Simulation summary

With ωB97M-V/SMD//B3LYP-D4, we obtain for the aqueous cleavage of the B-O bond of B(OH)2-OSi(OH)3 (a cluster model of borosilicate glass) by water (6 further explicit waters, in pure water, associative path) (remark: this method missed its lab check) an electronic energy of INT3 (adduct) relative to the separated reactants of -26.3 kJ/mol, a ΔE_elec of TS4 (B–O cleavage) vs. separated reactants of -26.0 kJ/mol and a ΔE_elec of the product complex vs. separated reactants of -60.6 kJ/mol. Calculations on HO2⁻ attack on the Ti-N bond of Ti(OH)3-NHTi(OH)3 in water, with the O-O bond of HO2⁻ kept intact (cluster model of an oxidised Ti nitride surface) (3 further explicit waters, etchant at 1 mol/L, a path on which the metal first binds the new group) with ωB97M-V/SMD//B3LYP-D4 (remark: this method missed its lab check; includes the metal's uptake of water; the metal may hold too few waters; forms with a further bridge, which can be much lower, were left out) yield an electronic energy of the third intermediate, bond-intact adduct with a new group other than water on the metal, measured from the separated reactants of -196.1 kJ/mol, a ΔE_elec of TS4 (Ti–N cleavage) vs. separated reactants of -155.2 kJ/mol and a ΔE_elec of the product complex vs. separated reactants of -236.6 kJ/mol.